DFT results

| Compound | Symmetry | Functional | Real part of the relative permittivity at 633 nm | Dielectric loss factor ε″ at 633 nm wavelength |
|---|---|---|---|---|
| CaGaGe | P6_3/mmc | r²SCAN | 12 | 20 |
| Y3Pd4Al7 | C2/m | r²SCAN | -8.9 | 18 |